Computed values

transition-state theory on rev-vdW-DF2//r2SCAN+rVV10 predicts that H2 adsorbed on amorphous Al2O3 with 7.2 OH per nm², carrying the product of O-H* + Ru(acac)2(CO)2 → O-Ru(acac)(CO)2* + Hacac (2.22 nm² cell, gas at 10 Pa) (remark: not checked against measurements; one patch of a glass that a learned potential made; the slab has a lower form) has a lg θeq for molecular adsorption at 250 °C, with no reactions considered of -5.1.
transition-state theory on r2SCAN+rVV10 gives bis(acetylacetonato)dicarbonylruthenium adsorbed on a full inhibitor layer of bis(dimethylamino)dimethylsilane (bound by SiMe2(NMe2)2 → SiC6H17N2* + ½ H2; 1.9 per nm²), less one molecule per cell, on bare Ru(0001) (1.57 nm² cell, gas at 10 Pa) (remark: not checked against measurements; with estimated vibrations) a lg θeq for molecular adsorption at 250 °C, with no reactions considered of 0.0.
transition-state theory on HSE06-D3(BJ)//r2SCAN+rVV10 predicts that HfCl4 adsorbed on a full inhibitor layer of (dimethylamino)trimethylsilane (bound by SiMe3(NMe2) + H* → SiC3H9* + C2H7N; 3.1 per nm²) on hydroxylated monoclinic HfO₂(1̄11) surface with 2.3 terminal and 2.3 bridging OH groups per nm² (in-plane cell area 1.31 nm², pressure of the gas 10 Pa) (remark: not checked against measurements; with estimated vibrations) has a lg θeq for molecular adsorption at 250 °C, with no reactions considered of -9.1.
transition-state theory on r2SCAN+rVV10 gives triisobutylaluminium adsorbed on Cu (111), bare (in-plane cell area 1.48 nm², pressure of the gas 10 Pa) a lg θeq for molecular adsorption at 250 °C, with no reactions considered of 0.0.
transition-state theory on rev-vdW-DF2//r2SCAN+rVV10 gives bis(ethylcyclopentadienyl)ruthenium adsorbed on a full inhibitor layer of butanethiol (bound by BuSH → C4H9S* + ½ H2; 6.1 per nm²), less one molecule per cell, on W (110), bare (in-plane cell area 1.48 nm², pressure of the gas 10 Pa) (remark: not checked against measurements; the reference layer relaxed to a lower form; with estimated vibrations) a lg θeq for molecular adsorption at 250 °C, with no reactions considered of -10.1.
transition-state theory on r2SCAN+rVV10 predicts that dicarbonyl(cyclopentadienyl)(ethyl)ruthenium adsorbed on a full inhibitor layer of acetylacetone (enol) (bound by Hacac → C5H7O2* + ½ H2; 3.4 per nm²), less one molecule per cell, on clean TiN (100) facet (in-plane cell area 1.78 nm², pressure of the gas 10 Pa) (remark: not checked against measurements; its electronic state is in doubt; with estimated vibrations) has a lg θeq for molecular adsorption at 250 °C, with no reactions considered of -10.0.
transition-state theory on HSE06-D3(BJ)//r2SCAN+rVV10 gives tris(methylcyclopentadienyl)yttrium adsorbed on a full inhibitor layer of (dimethylamino)trimethylsilane (bound by SiMe3(NMe2) + H* → SiC3H9* + C2H7N; 2.8 per nm²), less one molecule per cell, on amorphous SiO₂ with 4.1 OH per 100 Å² of surface (in-plane cell area 1.45 nm², pressure of the gas 10 Pa) (remark: not checked against measurements; one patch of a glass that a learned potential made; the slab has a lower form; with estimated vibrations) a lg θeq for molecular adsorption at 250 °C, with no reactions considered of -5.3.
transition-state theory on r2SCAN+rVV10 predicts that bis(1-dimethylamino-2-propoxo)nickel adsorbed on a-Si₃N₄ with an areal density of 4.3 per nm² for NH₂ and 4.3 per nm² for NH (in-plane cell area 2.33 nm², pressure of the gas 10 Pa) (remark: not checked against measurements; a lower, reacted state exists; one patch of a glass that a learned potential made; the slab has a lower form) has a lg θeq for molecular adsorption at 250 °C, with no reactions considered of -4.1.
transition-state theory on r2SCAN+rVV10 gives tetrakis(dimethylamido)hafnium adsorbed on a full inhibitor layer of butanethiol (bound by BuSH + NH2* → C4H9S* + NH3; 3.4 per nm²) on Si(100)-(2×1), with one NH2 and one H on each dimer, and every NH2 on the same side of the row (1.18 nm² cell, gas at 10 Pa) (remark: not checked against measurements; with estimated vibrations) a lg θeq for molecular adsorption at 250 °C, with no reactions considered of -9.7.
transition-state theory on r2SCAN+rVV10 predicts that tricarbonyl(1,3-cyclohexadiene)ruthenium adsorbed on bare TaN(100), cubic phase, distorted (in-plane cell area 1.54 nm², pressure of the gas 10 Pa) (remark: not checked against measurements; a structure isn't fully relaxed; the ideal slab's distortion is peculiar to this cell) has a lg θeq for molecular adsorption at 250 °C, with no reactions considered of 0.0.
transition-state theory on optB88-vdW//r2SCAN+rVV10 gives MoO2Cl2 adsorbed on a full inhibitor layer of acetylacetone (enol) (bound by Hacac + OH* → C5H7O2* + H2O; 2.8 per nm²), less one molecule per cell, on wurtzite CoO(0001) with 5.7 bridging OH per nm² (a model of cobalt's native oxide) (1.40 nm² cell, gas at 10 Pa) (remark: not checked against measurements; this method nearly closes the oxide's gap; with estimated vibrations) a lg θeq for molecular adsorption at 400 °C, with no reactions considered of 0.0.
transition-state theory on r2SCAN+rVV10 predicts that tetrakis(dimethylamido)hafnium adsorbed on a full inhibitor layer of acetic acid (bound by AcOH → C2H3O2* + ½ H2; 7.2 per nm²) on Pt (111), bare (in-plane cell area 1.67 nm², pressure of the gas 10 Pa) (remark: not checked against measurements; with estimated vibrations) has a lg θeq for molecular adsorption at 250 °C, with no reactions considered of -10.6.
transition-state theory on r2SCAN+rVV10 predicts that (tert-butyl)phosphine adsorbed on Ge(100)-(2×1), with one H on each dimer atom (1.28 nm² cell, gas at 10 Pa) (remark: not checked against measurements) has a lg θeq for molecular adsorption at 250 °C, with no reactions considered of -9.5.
transition-state theory on rev-vdW-DF2//r2SCAN+rVV10 gives HfCl4 adsorbed on a full inhibitor layer of 3-hexyne (bound by hexyne → C6H10*; 0.6 per nm²) on amorphous RuO₂ film on Ru(0001) bearing 3.8 OH/nm² (model of the native oxide on Ru) (in-plane cell area 1.57 nm², pressure of the gas 10 Pa) (remark: not checked against measurements; its electronic state is in doubt; one patch of a glass that a learned potential made; with estimated vibrations) a lg θeq for molecular adsorption at 250 °C, with no reactions considered of 0.0.